DFT results

SevenNet-0 (machine-learned potential) run on Mg2TaN3 (space group C2/m) finished: lowest optical phonon at the zone centre (negative if imaginary) = 42.66 cm⁻¹
DFT-PBEsol run on SrYF5 (space group P4/mmm) finished: lowest optical phonon at the zone centre (negative if imaginary) = 80.38 cm⁻¹, mean electronic relative permittivity = 2.627, long-wavelength refractive index (mean over directions) = 1.621, birefringence (extraordinary less ordinary index) = -0.018
DFT-PBEsol run on trigonal Cd₂MgS₃ (space group P3m1, No. 156) finished: lowest optical phonon at the zone centre (negative if imaginary) = 38.71 cm⁻¹, mean electronic relative permittivity = 5.466, long-wavelength refractive index (mean over directions) = 2.338
MACE-MPA-0 (machine-learned potential) run on trigonal Mg₂NbZr₃C₂ (space group P3m1, No. 156) finished: lowest optical phonon at the zone centre (negative if imaginary) = 25.66 cm⁻¹
SevenNet-0 (machine-learned potential) run on hexagonal MgHf₄N₂Te (space group P6̄m2, No. 187) finished: lowest optical phonon at the zone centre (negative if imaginary) = 36.68 cm⁻¹
DFT-r2SCAN run on tetragonal CsO₂, (001) in-plane biaxial strain of +2.4% finished: lowest optical phonon at the zone centre (negative if imaginary) = 113.5 cm⁻¹
DFT-r2SCAN run on SnCdSeTe, two-dimensional (2D) nanosheet, biaxial strain ε∥ = -1% finished: lowest optical phonon at the zone centre (negative if imaginary) = 18.70 cm⁻¹
SevenNet-0 (machine-learned potential) run on tetragonal RhRb₂CsO₄ (space group I4̄m2, No. 119) finished: lowest optical phonon at the zone centre (negative if imaginary) = -50.33 cm⁻¹
rVV10 run on C34H28N4 (space group C2/m), at 3 GPa finished: lowest optical phonon at the zone centre (negative if imaginary) = 20.12 cm⁻¹
DFT-r2SCAN run on IrRhZnGa (space group F-43m) finished: lowest optical phonon at the zone centre (negative if imaginary) = 162.6 cm⁻¹
SevenNet-l3i5 (machine-learned potential) run on tetragonal In₂Sr₃O₅Te (space group P4/mmm, No. 123) finished: lowest optical phonon at the zone centre (negative if imaginary) = -113.9 cm⁻¹
PET-OMat-S (machine-learned potential) run on tetragonal CrCu₂GeSe₄ (space group I4̄2m, No. 121) finished: lowest optical phonon at the zone centre (negative if imaginary) = 56.32 cm⁻¹
PET-MAD-S 1.6 (machine-learned potential) run on tetragonal ZrCdN₂ (space group I4₁/amd, No. 141) finished: lowest optical phonon at the zone centre (negative if imaginary) = -39.80 cm⁻¹
MACE-MPA-0 (machine-learned potential) run on trigonal GaBN₂ (space group P3m1, No. 156) finished: lowest optical phonon at the zone centre (negative if imaginary) = 238.1 cm⁻¹
MACE-MPA-0 (machine-learned potential) run on tetragonal MgCa₄Sr (space group P4/mmm, No. 123) finished: lowest optical phonon at the zone centre (negative if imaginary) = 55.41 cm⁻¹
Stillinger-Weber (force field) run on rhombohedral Zn₃Hg₂S₅ (space group R3m, No. 160) finished: lowest optical phonon at the zone centre (negative if imaginary) = 33.78 cm⁻¹
DFT-r2SCAN run on triclinic NaC₉H₇O₇ (space group P1̄, No. 2), ε_[001] = -0.5%, uniaxial finished: lowest optical phonon at the zone centre (negative if imaginary) = 56.03 cm⁻¹, mean electronic relative permittivity = 2.615, long-wavelength refractive index (mean over directions) = 1.617
DFT-PBEsol run on tetragonal Zn₃FeSc₄ (space group P4/mmm, No. 123) finished: lowest optical phonon at the zone centre (negative if imaginary) = 75.52 cm⁻¹
DFT-HSE06 run on tetragonal In₃Ir₄Fe (space group P4/mmm, No. 123) finished: lowest optical phonon at the zone centre (negative if imaginary) = 86.11 cm⁻¹
PET-OMat-S (machine-learned potential) run on InSiP (space group R3m) finished: lowest optical phonon at the zone centre (negative if imaginary) = 50.27 cm⁻¹
DFT-r2SCAN run on Ba2MgUO6 (space group Fm-3m), +3% biaxial strain in the (111) plane finished: lowest optical phonon at the zone centre (negative if imaginary) = -55.38 cm⁻¹, mean electronic relative permittivity = 4.025, long-wavelength refractive index (mean over directions) = 2.006, birefringence (extraordinary less ordinary index) = -0.011
DFT-PBEsol run on hexagonal CoCuGe (space group P6̄2m, No. 189) finished: lowest optical phonon at the zone centre (negative if imaginary) = 123.2 cm⁻¹
DFT-r2SCAN run on MgMnTeO6 (space group P312) (remark: not the ground state) finished: lowest optical phonon at the zone centre (negative if imaginary) = 186.5 cm⁻¹
HSE06+D3(BJ) run on triclinic C₁₀H₈N₂S (space group P1̄, No. 2), 3 GPa finished: lowest optical phonon at the zone centre (negative if imaginary) = 75.99 cm⁻¹
rVV10 run on triclinic C₁₄H₁₄N₄O₄ (space group P1̄, No. 2), 1 GPa finished: lowest optical phonon at the zone centre (negative if imaginary) = 77.77 cm⁻¹
EAM (force field) run on cubic Co₃Pt (space group Pm3̄m, No. 221), constrained to the PtCu₃ lattice finished: lowest optical phonon at the zone centre (negative if imaginary) = 151.4 cm⁻¹
PET-OMat-S (machine-learned potential) run on trigonal CrRbTe₂O₈ (space group P3̄, No. 147) finished: lowest optical phonon at the zone centre (negative if imaginary) = 41.01 cm⁻¹
PET-OMat-S (machine-learned potential) run on rhombohedral NaBrI₆ (space group R3̄m, No. 166) finished: lowest optical phonon at the zone centre (negative if imaginary) = -53.97 cm⁻¹
GAM run on hexagonal Au₂Sr₂PAs (space group P6̄m2, No. 187) finished: lowest optical phonon at the zone centre (negative if imaginary) = 43.24 cm⁻¹
SevenNet-l3i5 (machine-learned potential) run on rhombohedral Pd₂CuSn₃ (space group R3̄c, No. 167) finished: lowest optical phonon at the zone centre (negative if imaginary) = 32.73 cm⁻¹
SevenNet-l3i5+D3(BJ) (machine-learned potential) run on trigonal Cu₂Mg₂Ba₃As₄ (space group P3̄m1, No. 164) finished: lowest optical phonon at the zone centre (negative if imaginary) = 43.56 cm⁻¹
PET-MAD-S 1.6 (machine-learned potential) run on orthorhombic BAl₃P₂As₂ (space group Cmm2, No. 35) finished: lowest optical phonon at the zone centre (negative if imaginary) = 125.6 cm⁻¹